Ge1 Ti2 V1 in P4/mmm, No. 123 | DFT (r2SCAN) | nearest neighbours (Ti–V): 2.73 Å | nearest neighbours (Ti–Ge): 2.74 Å
Al1 Bi1 C2 Zr4 in P-6m2, No. 187 | DFT (r2SCAN) | colour CIELAB (L*): 76 | colour CIELAB (a*): -2 | colour CIELAB (b*): 10 | colour CIELAB (C*): 11
Co7 Fe1 in Fmmm, No. 69 | DFT (r2SCAN) (remark: metallic, and in good metals electrons carry most of the heat) | bulk over shear modulus: 2.25 | longitudinal sound speed: 6.10 km/s | transverse sound speed: 3.22 km/s | mean sound speed: 3.60 km/s | Debye temperature: 482 K | minimum lattice thermal conductivity: 1.4 W/(m K)
Ag3 F12 Li4 Sr1 in Im-3, No. 204 | r²SCAN shifted to the HSE06 gap | onset of direct absorption at 10 per μm: 5.05 eV | direct absorption at 589 nm: 0.00 per μm | efficiency of an ideal solar cell 0.5 μm thick by direct absorption: 0.5 %
Fe2 Ni5 Pt5 in C2/m, No. 12 | DFT (r2SCAN) | sizes of spin moments (with spin-orbit coupling, Fe): 3.31 μB | sizes of spin moments (with spin-orbit coupling, Ni): 0.86 μB | net spin moment (with spin-orbit coupling): 12.17 μB per formula unit
F4 Fr5 H1 in I4/m, No. 87 | r²SCAN+rVV10 | mean Bader charge (Fr): 0.87 e | mean Bader charge (H): -0.75 e | mean Bader charge (F): -0.90 e
Ga1 Ir1 in C2/m, No. 12 | DFT (r2SCAN) | mean Bader basin volume (Ir): 18.0 Å³ | mean Bader basin volume (Ga): 10.0 Å³
Cs1 Cu4 S3 in P4/mmm, No. 123 | DFT (r2SCAN) | field gradient Vzz (Cs): -7.12 ×10²¹ V/m² | field gradient's asymmetry (Cs): 0.00 | quadrupole coupling size (Cs): 0.590 MHz | highest NQR line (Cs): 0.127 MHz | field gradient Vzz (Cu): -4.43 ×10²¹ V/m² | field gradient's asymmetry (Cu): 0.39
Ir1 Ni2 Te6 in C2/m, No. 12 | r²SCAN+rVV10 | elastic constant (C44): 21.5 GPa | elastic constant (C55): 23.1 GPa | elastic constant (C66): 43.5 GPa | elastic constant (C15): 16.1 GPa | elastic constant (C25): -9.3 GPa | elastic constant (C35): 5.4 GPa
Hf2 Si4 W3 in P21/c, No. 14 | DFT (r2SCAN) | mean Bader basin volume (Hf): 13.5 Å³ | mean Bader basin volume (W): 16.5 Å³ | mean Bader basin volume (Si): 15.5 Å³
Cs3Nb2S11 in P21/c | r²SCAN+rVV10 shifted to the HSE06 gap | calculated onset above band gap: 0.02 eV | onset of direct absorption at 10 per μm: 2.90 eV | direct absorption at 589 nm: 0.00 per μm | efficiency of an ideal solar cell 0.5 μm thick by direct absorption: 14.0 %
Mo3 Nb3 Si2 in R32, No. 155 | DFT (r2SCAN) | reflectance (450 nm): 57 % | reflectance (550 nm): 59 % | reflectance (633 nm): 57 % | reflectance (650 nm): 57 %